Simulation summary

1. ZrMo3CN3 (space group P3m1, trigonal): SevenNet-l3i5 (machine-learned potential) bulk modulus B0 356 GPa
2. SrOBr (space group C2/m, monoclinic): MACE-MPA-0+D3(BJ) (machine-learned potential) bulk modulus B0 21 GPa